DFT results

ωB97X-D3(BJ) run on product adduct of the vapor-phase abstraction step RhH(PF₃)₄ + CH₃ → Rh(PF₃)₄ + CH₄, doublet state finished: Rh-H internuclear distance for the bond broken in going from reactants to products = 3.48 Å, Mayer bond order of the Rh–H bond broken in the reaction = 0.00, C–H distance (bond formed in the reaction) = 1.10 Å, MBO(C–H) for the bond formed during the reaction = 0.98
ωB97X-D3(BJ) run on the reactant complex of the gas-phase abstraction RhH(CO)4 + O → Rh(CO)4 + OH, triplet finished: Rh-H internuclear distance for the bond broken in going from reactants to products = 1.58 Å, Mayer bond order of the Rh–H bond broken in the reaction = 0.87, O–H distance (bond formed in the reaction) = 2.45 Å, MBO(O–H) for the bond formed during the reaction = 0.04